DFT results

Crystal	Symmetry	System	Theory	Ionisation energy [eV]
beta-InGaO3(001) slab	-	11.8-Å-thick slab	HSE06@PBE	7.90
SnPb2S3(001) slab	Immm, orthorhombic	12.4-Å-thick slab	HSEsol	4.25